{"formula": "graphite(0001) surface", "case": "one impact of a neutral 5 eV Ar atom, incident at 60° from the normal, on a line that passes 1.62 Å from C at the top and 0.99 Å from C at the top, slab at 0 K, depths below the host's highest atom, negative above it", "xc": "r²SCAN molecular dynamics", "remark": "the total energy wasn't well conserved; one trajectory, not a mean", "potential energy change ΔV at 1.3 fs along the trajectory [eV]": -0.03, "potential energy change ΔV at 15.6 fs along the trajectory [eV]": 0.01, "potential energy change ΔV at 28.6 fs along the trajectory [eV]": 0.14, "potential energy change ΔV at 41.6 fs along the trajectory [eV]": 0.48, "potential energy change ΔV at 57.2 fs along the trajectory [eV]": 0.96, "potential energy change ΔV at 72.8 fs along the trajectory [eV]": 1.01}
{"formula": "clean W(100) surface", "case": "one impact of a neutral 15 eV He atom, incident along the normal, on a line that passes 0.70 Å from W at the top and 1.57 Å from W 1.5 Å below the top, slab at 0 K, depths below the host's highest atom, negative above it", "xc": "r²SCAN molecular dynamics", "remark": "one trajectory, not a mean", "potential energy change ΔV at 16.6 fs along the trajectory [eV]": 1.95, "potential energy change ΔV at 24.4 fs along the trajectory [eV]": 0.98, "potential energy change ΔV at 32 fs along the trajectory [eV]": 0.66, "potential energy change ΔV at 42 fs along the trajectory [eV]": 0.41, "potential energy change ΔV at 49.4 fs along the trajectory [eV]": 0.39, "potential energy change ΔV at 89.4 fs along the trajectory [eV]": 0.37}
{"formula": "Si(100)-(2×1):F with one F per dimer Si atom", "case": "one impact of a neutral 25 eV Ar atom, incident along the normal, on a line that passes 1.31 Å from Si 2.5 Å below the top and 0.63 Å from Si 3.9 Å below the top, slab at 0 K, depths below the host's highest atom, negative above it", "xc": "r²SCAN molecular dynamics", "remark": "one trajectory, not a mean", "potential energy change ΔV at 37.4 fs along the trajectory [eV]": 2.15, "potential energy change ΔV at 43.9 fs along the trajectory [eV]": 5.01, "potential energy change ΔV at 54.1 fs along the trajectory [eV]": 10.13, "potential energy change ΔV at 69.5 fs along the trajectory [eV]": 14.09, "potential energy change ΔV at 215.6 fs along the trajectory [eV]": 16.86, "potential energy change ΔV at 377.6 fs along the trajectory [eV]": 12.73}
{"formula": "pristine (-111) facet of m-HfO2", "case": "one impact of a neutral 15 eV Ar atom, incident along the normal, aimed at a point 0.1 Å from the highest atom, which is O, on a line that passes 0.10 Å from O at the top and 1.82 Å from Hf 0.9 Å below the top, slab at 0 K, depths below the host's highest atom, negative above it", "xc": "r²SCAN molecular dynamics", "remark": "one trajectory, not a mean", "potential energy change ΔV at 93.8 fs along the trajectory [eV]": 8.96, "potential energy change ΔV at 120.8 fs along the trajectory [eV]": 7.65, "potential energy change ΔV at 162.8 fs along the trajectory [eV]": 7.37, "potential energy change ΔV at 204.8 fs along the trajectory [eV]": 8.18}